First-principles data

Si dangling bond (backed by two C and one N) with added NH2 near the interface of nitrided SiO2 on 4H-SiC(11-20), interface 2, depth 0.7 Å on the 4H-SiC side; HISS (remark: one site in one model; the site was built around H, so may be tight; a lower structure may be missing; its depth differs with its charge; not checked against measurements); passivation reaction energy (negative if exothermic) exchanging atoms with N2 molecules and H2 molecules (Fermi level at mid-gap of 4H-SiC) -3.02 eV; defect passivation reaction energy from NH3 evolving 1/2 H2, exothermic negative, EF at midgap of 4H-SiC -1.80 eV